{"compound": "monoclinic AlSbO4", "space_group": "P21, monoclinic", "system": "at 1.5 GPa", "method": "HSE06@PBE", "calculated band gap Eg [eV]": 4.51}